Simulation summary

With GGA-PBEsol, we obtain for ordered K0.25Na0.75Br (space group Pm-3m, No. 221) a bulk modulus of 19 GPa.

Calculations on InB3P4 (space group I-42m, No. 121) with LDA yield a bulk modulus of 135 GPa.